Relaxed structures from a DFT study of the reaction SiH3CH3* → CH3* + SiH3* on Si-terminated tetragonal MoSi2(112) precovered with 6.5 Br per nm²

They can include metastable forms and reference structures, such as a clean host or a free molecule. Learned potentials proposed many of the starting structures, and made any amorphous part.

A slab (Br8Mo24Si60), relaxed in rev-vdW-DF2 with the first 48 atoms held:
92
Lattice="12.8556 0 0 -3.222 9.6417 0 0 0 25" pbc="T T F"
Si 3.178 3.18 6
Si 9.606 3.18 6
Si -0.039 6.394 6
Si 6.389 6.394 6
Si 3.172 9.608 6
Si 9.6 9.608 6
Si 5.609 2.397 6.673
Si 12.036 2.397 6.673
Si 2.392 5.611 6.673
Si 8.82 5.611 6.673
Si -0.825 8.825 6.673
Si 5.603 8.825 6.673
Mo 1.581 1.583 7.321
Mo 8.009 1.583 7.321
Mo 4.793 4.797 7.321
Mo 11.22 4.797 7.321
Mo 1.576 8.011 7.321
Mo 8.004 8.011 7.321
Si 3.982 0.769 7.968
Si 10.41 0.769 7.968
Si 0.765 3.983 7.968
Si 7.193 3.983 7.968
Si 3.977 7.197 7.968
Si 10.404 7.197 7.968
Si 3.196 3.199 8.641
Si 9.624 3.199 8.641
Si -0.02 6.413 8.641
Si 6.407 6.413 8.641
Si 3.191 9.627 8.641
Si 9.619 9.627 8.641
Mo 5.597 2.385 9.289
Mo 12.024 2.385 9.289
Mo 2.38 5.599 9.289
Mo 8.808 5.599 9.289
Mo -0.836 8.813 9.289
Mo 5.591 8.813 9.289
Si 1.57 1.571 9.937
Si 7.997 1.571 9.937
Si 4.781 4.785 9.937
Si 11.209 4.785 9.937
Si 1.564 7.999 9.937
Si 7.992 7.999 9.937
Si 4 0.787 10.609
Si 10.428 0.787 10.609
Si 0.784 4.001 10.609
Si 7.212 4.001 10.609
Si 3.995 7.215 10.609
Si 10.423 7.215 10.609
Mo 3.189 3.179 11.241
Mo -0.025 6.399 11.241
Mo 3.192 9.621 11.233
Mo 9.605 9.62 11.232
Mo 9.613 3.187 11.309
Mo 6.411 6.399 11.262
Si -0.881 8.825 11.833
Si 5.564 2.432 11.861
Si 12.005 2.426 11.887
Si 2.375 5.619 11.886
Si 8.817 5.611 11.874
Si 5.578 8.83 11.89
Si 1.712 1.53 12.576
Si 8.145 1.514 12.643
Si 1.657 7.997 12.553
Si 8.034 8.056 12.64
Si 4.753 4.771 12.73
Si -1.543 4.862 12.734
Mo 4.042 0.743 13.145
Mo 0.854 4.027 13.147
Mo 10.399 7.245 13.14
Mo 10.484 0.737 13.224
Mo 7.19 4.032 13.216
Mo 4.023 7.208 13.153
Si 9.538 3.558 13.832
Si 6.407 6.373 13.798
Si 3.215 3.038 13.87
Si 6.238 1.644 14.034
Si -0.094 1.956 14.127
Si -0.409 8.421 14.153
Si -0.132 6.053 14.395
Si 9.504 9.264 14.37
Si 2.776 5.379 14.478
Si 8.743 5.901 14.527
Si 5.83 8.645 14.481
Si 2.828 8.987 14.506
Br 10.198 2.134 15.581
Br 6.426 3.255 15.737
Br -0.642 5.745 16.597
Br 3.088 5.191 16.718
Br 5.8 8.608 16.742
Br 2.119 8.895 16.671
Br 9.628 9.371 16.68
Br 8.567 5.76 16.779
